Calculated properties

r2SCAN+rVV10 predicts that a film of tetragonal magnesium fluoride (100) on zircon-type NbBO4(110), coincidence cell 2 has a work of separation of 1.50 J/m^2, a shortest interfacial contact distance of 1.95 Å and an interface dipole potential of -0.329 eV. r2SCAN+rVV10 with HSE06 band edges predicts that Fm-3m Mg2Ge(110) on Fm-3m Li3Sb(110), fit 2 has a VBM of Mg2Ge relative to Li3Sb of 0.152 eV and a CBM of Mg2Ge relative to Li3Sb of -0.455 eV. r2SCAN predicts that PbHg3CdZn4Sn3O16 in No. 3 has a V/N of 13 Å3/atom. r2SCAN+rVV10 with HSE06 band edges predicts that Fm-3m LiF(100) on F-43m ScNiSb(100) has a VBM of LiF relative to ScNiSb of -6.99 eV and a CBM of LiF relative to ScNiSb of 4.50 eV.